| Formula | Space group | Theory | Remark | Result |
|---|---|---|---|---|
| trigonal TlAgSe<sub>2</sub> (thallium silver selenide) | P-31m | rev-vdW-DF2 | - | ΔH<sub>f</sub> 0.11 eV per atom |
| 1T-TiSe<sub>2</sub> | - | SCAN | the same as without the splitting, since it is a metal in SCAN | maximum phonon frequency at Γ with the non-analytical term correction 299 cm⁻¹ |